Q: What does rev-vdW-DF2 give for N2(ads) → 2 N(ads) on Mo(321) covered with 12.6 NH nm⁻² (1.11 nm² surface supercell) (remark: the barrier may be too high, as the path starts above the reactants' lowest state; the layer rearranges into a higher form than its reference, and a lower one may exist)?
A: The N···N distance in the TS, breaking bond is 1.75 Å, the imaginary frequency of the transition state (magnitude, rigid slab) is 598 cm⁻¹, the Q_ads^TS (Bader, net) is -1.90 e and the ΔE_ZPE‡ for the forward reaction is -0.06 eV.